Calculated properties

Compound & Space group & System & Theory & Result \\
\hline
TiMo₃Se₈ & P6̄m2, No. 187 & point defect I_Se (site 2 of 4), sublattice concentration 1/24 & rVV10 & density of states within about 0.4 eV of the Fermi level 0.338 states/eV per atom \\
Fe₂CoGe & P4/mmm, No. 123 & - & vdW-DF2 & density of states within about 0.4 eV of the Fermi level 1.049 states/eV per atom; spin polarisation near the Fermi level -43.53 %; largest spin moment on one atom 2.127 μB \\
Ca₂AgSi₃ & Fmmm, No. 69 & point defect Sn_Si (site 2 of 2), sublattice concentration 1/12 & r2SCAN+SOC & density of states within about 0.4 eV of the Fermi level 0.200 states/eV per atom \\
Ag5Cu & P-3m1 & Li substituting for Cu, 1 in 4 & hybrid DFT (HSE06) & density of states within about 0.4 eV of the Fermi level 0.214 states/eV per atom \\
Mg₅Pd₄In₄ & I4/m, No. 87 & - & vdW-DF2 & density of states within about 0.4 eV of the Fermi level 0.310 states/eV per atom \\
Ca₃Cu₃Zn₈ & C2/m, No. 12 & point defect Mg_Zn (5-fold site), sublattice concentration 1/16 & DFT (r2SCAN) & density of states within about 0.4 eV of the Fermi level 0.406 states/eV per atom \\
corundum-type titanium sesquioxide & R3̄c, No. 167 & - & GFN1-xTB (tight binding) & density of states within about 0.4 eV of the Fermi level 1.885 states/eV per atom \\
WSi₂C₃ & P3m1, No. 156 & point defect P_C (next to 4 Si), sublattice concentration 1/12 & AM05 & density of states within about 0.4 eV of the Fermi level 0.318 states/eV per atom \\
InSnSb & P3m1, No. 156 & point defect Ga_Sn, with 25% gallium & DFT (PBEsol) & density of states within about 0.4 eV of the Fermi level 0.405 states/eV per atom \\
Y₂Zn₂In & P4/mbm, No. 127 & point defect Cᵢ⁰, 30-atom supercell & DFT-LDA & density of states within about 0.4 eV of the Fermi level 0.747 states/eV per atom \\
TiSi₂NbC₄ & P3m1, No. 156 & point defect V_Nb⁰, 32-atom supercell & r2SCAN+rVV10 & density of states within about 0.4 eV of the Fermi level 0.181 states/eV per atom \\
cubic perovskite BaNbO₃ & Pm3̄m, No. 221 & - & DFT (PBEsol) & density of states within about 0.4 eV of the Fermi level 0.244 states/eV per atom \\
CaZnPtGe2 & I-4m2 & Sc substituting for Ca, 1 in 5 & r2SCAN+SOC & density of states within about 0.4 eV of the Fermi level 0.283 states/eV per atom \\
LaCu₂Ga₃ & P6/mmm, No. 191 & point defect Hg_Ga, sublattice concentration 1/18 & DFT (PBEsol) & density of states within about 0.4 eV of the Fermi level 0.328 states/eV per atom \\
NbAgGa₂ & P4/mmm, No. 123 & point defect Ge_Ga, sublattice concentration 1/16 & hybrid DFT (HSE06) & density of states within about 0.4 eV of the Fermi level 0.223 states/eV per atom \\
MnPd14Ag & P4/mmm & - & r2SCAN+rVV10 & density of states within about 0.4 eV of the Fermi level 1.155 states/eV per atom; spin polarisation near the Fermi level -19.03 %; largest spin moment on one atom 4.300 μB \\